Simulation summary

crystal & system & method & dTS(Ru-Cl), breaking bond [Å] & chlorine-hydrogen distance in the activated complex (bond being formed) [Å] & magnitude of the TS imaginary frequency with the slab atoms held fixed [1/cm] & net Bader charge of the adsorbate at the transition state [e] & zero-point energy correction to the forward activation energy [eV] \\
\hline
the reaction RuCl2(CO)3* + H* → RuCl(CO)3* + HCl* on Ru/Si-terminated CsCl-type RuSi(110) precovered with 10.3 H per nm² & 0.97 nm² cell & rev-vdW-DF2 & 3.31 & 1.35 & 44 & -0.75 & -0.03 \\